Computed values

Q: What does PBE0@PBE give for trigonal ordered Cd$_{0.5}$Mg$_{0.5}$S [P3m1]?
A: The theoretical band gap is 3.70 eV.

Task: estimate the HSE06 result for antifluorite potassium selenide (at 1 GPa).
Answer: theoretical band gap 3.11 eV